Calculated properties

| crystal | symmetry | functional | remark | energy of mixing from BaSnZr2O6 and BaSnHf2O6 in the Pmm2 structure [meV/atom] |
|---|---|---|---|---|
| BaSnHfZrO6 | Fmm2 | r2SCAN | doubtful: it includes the strain energy of another functional's geometry | 0.413 |